First-principles data

Within ωB97M-V/SMD//B3LYP-D4, the aqueous cleavage of the Si-Si bond of Si(SiH3)3-SiH3 (a cluster model of silicon) by HF2⁻ (3 further explicit waters, etchant at 1 mol/L, associative path) (remark: this method missed its lab check) is found to have a maximum Gibbs energy rise from the reactants or any minimum to a later transition state at 25 °C of 129.9 kJ mol⁻¹, a log10(k_Eyring/s⁻¹) per bond at 25 °C with 1 mol/L etchant of -10.0 and a log10 of the dilute-limit bimolecular TST rate constant per bond in M⁻¹ s⁻¹ at 25 °C of -10.0. A random distribution of interstitial carbon in hexagonal cobalt metal (P6₃/mmc, hexagonal) (defect-to-lattice-site ratio 3.1:100, initial spin moments aligned parallel) was studied in PBEsol, where its root-mean-square displacement of atoms from their ideal lattice positions equals 0.05 angstrom, its largest principal strain against the perfect crystal at equal volume (in any cell, uncertain by up to 2 points) equals 0.1 % and its mean number of cobalt neighbours around an interstitial equals 6. the isolated neutral Cu–La diatomic system (lowest electronic state found, relative to the separated-atom limit) was studied in scalar-relativistic PBE0 (remark: not checked against measurements), where its interaction energy at a separation of 0.3 Å equals 9712.8 eV, its interaction energy at a separation of 0.35 Å equals 6533.6 eV, its interaction energy at a separation of 0.4 Å equals 4558.4 eV, its interaction energy at a separation of 0.45 Å equals 3190.9 eV, its interaction energy at a separation of 0.5 Å equals 2281.6 eV and its interaction energy at a separation of 0.6 Å equals 1256.9 eV. Within LAK on r²SCAN geometries, an O atom (bonded to 2 In and 1 Ga; 3.03 Å from the defect) at an O vacancy (charge +2; the missing O was bonded to 2 In and 2 Ga; nearest metals Ga at 2.2 Å, In at 2.3 Å, Ga at 2.3 Å, In at 2.7 Å and Zn at 3.0 Å) in amorphous InGaZnO4 (remark: such values missed their lab check; a learned potential made the glass; includes a lasting rearrangement of the glass) is found to have a ¹⁷O quadrupolar coupling constant C_Q of 4.27 MHz. Within r²SCAN+rVV10, a free-standing (001) slab of monoclinic (P21/c) ZrO₂ with 6 cation layers (adsorbate density 1 H₂O/27 Å² on each face) (remark: not checked against measurements; sensitive to the arrangement of H; the k-mesh can miss a band edge) is found to have a two-surface average ionization energy (IE) of 7.08 eV, a mean of the top- and bottom-surface EAs of 2.84 eV and a computed bandgap energy (counting any surface states) of 4.24 eV. the reaction Ru(C2H5)Cp(CO)2* → RuCp(CO)2* + C2H5* on Ru(0001) precovered with 10.1 H per nm² (periodic surface cell of 1.59 square nanometres) was studied in r²SCAN+rVV10//rev-vdW-DF2 (remark: the same calculation in rev-vdW-DF2 missed its lab check on clean surfaces' barriers; the search may have missed a lower arrangement of the layer), where its activation energy (E_a) relative to the adsorbed reactant state equals 0.52 eV, its apparent activation energy relative to the gas-phase reactant equals -2.40 eV and its coverage-induced shift of the transition-state energy from its clean-surface value, both relative to the gas phase equals 0.52 eV. Within B3LYP-D4/C-PCM, the third transition state in the aqueous cleavage of the Ge-Ge bond of Ge(OGeH3)3-GeH3 (a cluster model of germanium under its native oxide) by water (3 further explicit waters, in pure water, associative path; at this point: 2 H transfers) is found to have a Ge–Ge distance to the leaving group of 4.047 angstrom and a magnitude of the imaginary wavenumber of 1336 cm^-1. Within optB88-vdW//r²SCAN+rVV10, pentakis(dimethylamido)tantalum adsorbed on a full inhibitor layer of acetic acid (bound by AcOH → C2H3O2* + ½ H2; 7.4 per nm²), less one molecule per cell, on clean (110) surface of tungsten (1.48 nm² periodic slab model) (remark: not checked against measurements) is found to have an E_ads of the molecule (negative = bound) of -0.80 eV. Within ωB97M-V//ωB97X-D3(BJ), the unimolecular decomposition of the isolated FSO₃H cation to SO₂F + OH⁺ (parent molecule: fluorosulfonic acid) (remark: not checked against measurements) is found to have a D(0 K) of 4.81 eV. the reaction Al(CH3CH(CH2)CH3)2F* → Al(CH3CH(CH2)CH3)F* + CH3CH(CH2)CH3* on Al-terminated γ-TiAl(110) was studied in optB88-vdW//rev-vdW-DF2 (remark: this method puts whole depositions too far uphill), where its ΔE_rxn (species adsorbed separately) equals 0.01 eV. Within r²SCAN+rVV10, a gain peak (mostly the O-H stretch of OH bonded to two Al) in the infrared difference spectrum (after less before, reacting groups only, field normal to the surface, 20 cm-1 line width) of the step O-H* + SiH3(NSi2H6) → O-SiH3* + disilazane on hydroxylated α-Al2O3(0001), with 15.3 bridging OH per nm² (1.4 nm² cell) (remark: such values missed their lab check in r2SCAN+rVV10; the product may have lower forms) is found to have a harmonic vibrational wavenumber ν̃ of 3776 cm^-1. Within HSE06-D3//r²SCAN+rVV10, atomic F adsorbed on amorphous SiO2 with 4.1 Si-CH3 per nm² (0.69 adsorbates per nm²) (remark: not checked against measurements; one small patch, and a learned potential made the glass; at best metastable, as a reacted form is lower in r2SCAN+rVV10) is found to have an E_ads (negative for stable adsorption) of -1.34 eV and an E_ads (vs. ½ F₂) of -0.57 eV. dissociative electron capture by gaseous PFCl₂ to give PCl₂ + F⁻ was studied in B2GP-PLYP-D3(BJ)//ωB97X-D3(BJ) (remark: not checked against measurements), where its thermochemical onset at 0 K equals 1.56 eV. Within transition-state theory on r²SCAN+rVV10, the reaction Hf(NMe2)4 → Hf(NMe2)3* + NMe2* (Hf(NMe2)4 = tetrakis(dimethylamido)hafnium) on amorphous HfO₂ surface with an OH density of 6.7 nm⁻² (lateral cell area 1.19 nm², under 10 Pa of gas) (remark: this method missed its lab check on sticking probabilities; crowded by its periodic images; includes a rearrangement of the surface; one patch of a glass that a learned potential made; the product can fall back, so it assumes a further step that takes 1 s; with estimated vibrations) is found to have a lg(r_net / s⁻¹) per site, competing pathways excluded, T = 150 °C of -11.5, a lg(r_net / s⁻¹) per site, competing pathways excluded, T = 250 °C of -10.0, a lg(r_net / s⁻¹) per site, competing pathways excluded, T = 350 °C of -11.6 and a lg(r_net / s⁻¹) per site, competing pathways excluded, T = 450 °C of -12.9. Within ωB97X-D3(BJ), gaseous C6H5Cl⁻ (doublet, much stretched, anion of: chlorobenzene) (remark: the ion is at best metastable) is found to have a d_min(C–Cl) of 2.634 angstrom, a shortest C-C distance of 1.381 Å and a d_min(C–H) of 1.087 angstrom. the gas-phase dissociation MoOCl(NMe2) → MoO(NMe2) + Cl was studied in r²SCAN-D4//ωB97X-D3(BJ) (remark: not checked against measurements; a ground state's spin is unsure), where its dissociation energy at 0 K equals 4.47 eV.